Computed values

Compound; Symmetry; System; Method; Substitution energy [eV]
monoclinic In6AlAs6Sb; No. 8; Sn substituting for As (Sn_As) (site 2 of 6), 1 out of 18; DFT-r2SCAN; 1.56